Simulation summary

Task: estimate the DFT-r2SCAN result for BaCu3 (R-3m).
Answer: density of states within about 0.2 eV of the Fermi level 0.428 states/eV per atom, Drude plasma energy (mean over directions) 4.149 eV, Drude plasma energy (in the basal plane) 4.854 eV, Drude plasma energy (along c) 2.131 eV, resistivity times mean free path, ρλ (mean over directions) 18.82 10⁻¹⁶ Ω m² and resistivity times mean free path, ρλ (in the basal plane) 14.82 10⁻¹⁶ Ω m²

Task: estimate the DFT-PBEsol result for HfNi2Zr3 (P4mm, No. 99).
Answer: density of states within about 0.2 eV of the Fermi level 0.876 states/eV per atom, shear modulus (Hill average) 49.46 GPa, Young's modulus (Hill average) 132.2 GPa, elastic constant C11 217.6 GPa, elastic constant C12 85.93 GPa and elastic constant C13 106.9 GPa

Task: estimate the optB88-vdW result for PtPbAsO6 (P312).
Answer: density of states within about 0.2 eV of the Fermi level 0.399 states/eV per atom

Task: estimate the DFT-HSE06 result for AuCTaTi (R3m, No. 160).
Answer: density of states within about 0.2 eV of the Fermi level 0.210 states/eV per atom and mean Fermi velocity 4.319 10⁵ m/s

Q: What does DFT-PBEsol give for ZrS (P4/nmm) (+1.6% biaxial strain in the (110) plane)?
A: The density of states within about 0.2 eV of the Fermi level is 0.689 states/eV per atom, the energy relative to the unstrained cell is 9.109 meV/atom and the mean in-plane stress, positive in tension is 4.877 GPa.

Q: What does DFT (LDA) give for Ag2RhZr (I4/mmm, No. 139)?
A: The density of states within about 0.2 eV of the Fermi level is 0.257 states/eV per atom and the mean Fermi velocity is 6.367 10⁵ m/s.

Task: estimate the r2SCAN+rVV10 result for CrMoPd8 (P4/m, No. 83) (on the lattice of CrMoNi8).
Answer: density of states within about 0.2 eV of the Fermi level 0.624 states/eV per atom

Task: estimate the DFT-PBEsol result for CuHf2Ru (Fm-3m, No. 225) (+1.6% uniaxial strain along [110], other dimensions held).
Answer: density of states within about 0.2 eV of the Fermi level 0.742 states/eV per atom, mean Fermi velocity 3.760 10⁵ m/s, energy relative to the unstrained cell 3.242 meV/atom and uniaxial stress, positive in tension 3.843 GPa

Task: estimate the DFT-r2SCAN result for TaNbRu4Pt2 (I4/mmm).
Answer: density of states within about 0.2 eV of the Fermi level 0.738 states/eV per atom

Task: estimate the DFT (LDA) result for AgCaNiSi2 (I-4m2, No. 119) (on the lattice of CaNiCuSi2).
Answer: density of states within about 0.2 eV of the Fermi level 0.480 states/eV per atom

Q: What does r2SCAN+D3(BJ) give for 1T-PtSe2 (P-3m1, No. 164) (+2.25% shear strain between [11-20] and [0001])?
A: The density of states within about 0.2 eV of the Fermi level is 0.143 states/eV per atom, the energy relative to the unstrained cell is 0.904 meV/atom, the shear stress is 0.611 GPa and the mean Fermi velocity is 3.450 10⁵ m/s.

Q: What does BLYP+SOC give for MoRu2W3 (P4/mmm, No. 123)?
A: The density of states within about 0.2 eV of the Fermi level is 1.181 states/eV per atom.

Q: What does PBEsol+SOC give for N3VZr2 (Immm, No. 71)?
A: The density of states within about 0.2 eV of the Fermi level is 0.508 states/eV per atom, the largest spin moment on one atom is 1.373 μB and the largest orbital moment on one atom, in size is 0.027 μB.

Q: What does LDA (VWN) give for Sb2Sn2TiZr (P4mm, No. 99)?
A: The density of states within about 0.2 eV of the Fermi level is 0.499 states/eV per atom.

Task: estimate the DFT-HSE06 result for GeSi3V2W2 (Pm, No. 6).
Answer: density of states within about 0.2 eV of the Fermi level 0.454 states/eV per atom

Q: What does optB86b-vdW give for CaScNi2As2 (P-3m1) (on the lattice of CaYNi2As2)?
A: The density of states within about 0.2 eV of the Fermi level is 0.560 states/eV per atom.

Q: What does SCAN give for Al5N4P (I-4m2, No. 119)?
A: The density of states within about 0.2 eV of the Fermi level is 0.046 states/eV per atom.

Q: What does DFT-r2SCAN give for Mg4NiSc4Zn (Cmmm, No. 65)?
A: The density of states within about 0.2 eV of the Fermi level is 0.676 states/eV per atom.

Task: estimate the DFT-r2SCAN result for N2ORu4Sn (P-6m2, No. 187).
Answer: density of states within about 0.2 eV of the Fermi level 0.843 states/eV per atom

Task: estimate the DFT-HSE06 result for MnGa2O4 (P-3m1) (remark: not the ground state).
Answer: density of states within about 0.2 eV of the Fermi level 0.120 states/eV per atom, spin polarisation near the Fermi level 83.50 % and largest spin moment on one atom 4.379 μB
Experimentally, MnGa2O4 (cubic, Fd-3m) has an ordered moment of 3.6 μB (for Mn, 4.2 K).

Q: What does MS-B86bl give for Al4HfTa2 (I4/mmm, No. 139) (remark: doubtful: the average over energy may be far from the value at the Fermi level itself, and can even change the other way)?
A: The density of states within about 0.2 eV of the Fermi level is 0.330 states/eV per atom.

Task: estimate the DFT (LDA) result for gamma′-Co3Ti (-1.2% biaxial strain in the (111) plane).
Answer: density of states within about 0.2 eV of the Fermi level 1.273 states/eV per atom, mean Fermi velocity 2.516 10⁵ m/s, largest spin moment on one atom 0.000 μB, energy relative to the unstrained cell 5.746 meV/atom and mean in-plane stress, positive in tension -7.380 GPa

Q: What does DFT-HSE06 give for Ta2WNi (P4/mmm)?
A: The density of states within about 0.2 eV of the Fermi level is 0.617 states/eV per atom and the mean Fermi velocity is 3.916 10⁵ m/s.

Task: estimate the PBEsol+D3(BJ) result for F2NaO2 (C2/m, No. 12).
Answer: density of states within about 0.2 eV of the Fermi level 0.428 states/eV per atom